the reaction CHC(O)O* → CO2* + CH* on Ru(10-11)
functional: optB88-vdW//rev-vdW-DF2
remark: the same calculation in rev-vdW-DF2 missed its lab check
activation energy from the adsorbed reactant: 0.69 eV